When P-3m1 HfS2(0001) on Fm-3m SrCl2(111) is calculated with r2SCAN+rVV10 with HSE06 band edges, the VBM of HfS2 relative to SrCl2 is 1.18 eV and the CBM of HfS2 relative to SrCl2 is -3.62 eV.
When P21/c ZrO2(110) on P-1 HfZrO4(110) [baddeleyite (110)] is calculated with r2SCAN+rVV10 with HSE06 band edges, the VBM of ZrO2 relative to HfZrO4 is -0.00845 eV and the CBM of ZrO2 relative to HfZrO4 is -0.175 eV.
We ran r2SCAN+rVV10 with HSE06 band edges on the HgCdO2(100) [C2/m]/SnSe2(0001) [P-3m1] heterointerface and found that its VBM of HgCdO2 relative to SnSe2 is 0.00944 eV and its CBM of HgCdO2 relative to SnSe2 is 0.591 eV.
We ran r2SCAN+rVV10 with HSE06 band edges on P42/mnm MnO2(100) on Fd-3m Si(100) and found that its VBM of MnO2 relative to Si is -1.41 eV and its CBM of MnO2 relative to Si is -0.752 eV.
We ran r2SCAN+rVV10 with HSE06 band edges on the Al2O3(100) [C2/m]/RbCl(100) [Fm-3m] heterointerface and found that its VBM of Al2O3 relative to RbCl is -0.446 eV and its CBM of Al2O3 relative to RbCl is -0.100 eV.
We ran r2SCAN+rVV10 with HSE06 band edges on the La2Hf2O7(110) [Fd-3m]/MgF2(100) [P42/mnm] heterointerface and found that its VBM of La2Hf2O7 relative to MgF2 is 4.20 eV and its CBM of La2Hf2O7 relative to MgF2 is 0.470 eV.
When the SiSe2(110) [Ibam]/CdP2(100) [Pna21] heterointerface, lattice match 2 is calculated with r2SCAN+rVV10 with HSE06 band edges, the VBM of SiSe2 relative to CdP2 is -1.54 eV and the CBM of SiSe2 relative to CdP2 is -1.00 eV.
We ran r2SCAN+rVV10 with HSE06 band edges on Fm-3m Rb2Se(110) on F-43m BeTe(110) and found that its VBM of Rb2Se relative to BeTe is -1.41 eV and its CBM of Rb2Se relative to BeTe is -1.17 eV.
When the MoS2(0001) [P63/mmc]/BaTiO3(100) [P4mm] heterointerface is calculated with r2SCAN+rVV10 with HSE06 band edges, the VBM of MoS2 relative to BaTiO3 is 1.39 eV and the CBM of MoS2 relative to BaTiO3 is -0.448 eV.
We ran r2SCAN+rVV10 with HSE06 band edges on the SrHBr(001) [P4/nmm]/Rb2S5(001) [P212121] heterointerface and found that its VBM of SrHBr relative to Rb2S5 is -1.26 eV and its CBM of SrHBr relative to Rb2S5 is 0.755 eV.
We ran r2SCAN+rVV10 with HSE06 band edges on the MoS2(0001) [R3m]/GeO2(100) [P42/mnm] heterointerface, lattice match 2 and found that its VBM of MoS2 relative to GeO2 is 3.37 eV and its CBM of MoS2 relative to GeO2 is 1.03 eV.
We ran r2SCAN+rVV10 with HSE06 band edges on the CaF2(111) [Fm-3m]/SrTiO3(100) [Pm-3m] heterointerface, lattice match 3 and found that its VBM of CaF2 relative to SrTiO3 is -2.89 eV and its CBM of CaF2 relative to SrTiO3 is 3.27 eV.
We ran r2SCAN+rVV10 with HSE06 band edges on the Te(10-10) [P3121]/PbCl2(101) [Pnma] heterointerface and found that its VBM of Te relative to PbCl2 is 2.71 eV and its CBM of Te relative to PbCl2 is -1.13 eV.
We ran r2SCAN+rVV10 with HSE06 band edges on the BaTiO3(100) [Amm2]/SrF2(110) [Fm-3m] heterointerface, lattice match 2 and found that its VBM of BaTiO3 relative to SrF2 is 2.18 eV and its CBM of BaTiO3 relative to SrF2 is -3.38 eV.
When the InBr(010) [Cmcm]/BaTiO3(100) [P4mm] heterointerface, lattice match 2 is calculated with r2SCAN+rVV10 with HSE06 band edges, the VBM of InBr relative to BaTiO3 is 2.76 eV and the CBM of InBr relative to BaTiO3 is 0.783 eV.
When the NaO(10-10) [P-62m]/Ga2O3(100) [C2/m] heterointerface is calculated with r2SCAN+rVV10 with HSE06 band edges, the VBM of NaO relative to Ga2O3 is 1.52 eV and the CBM of NaO relative to Ga2O3 is 1.33 eV.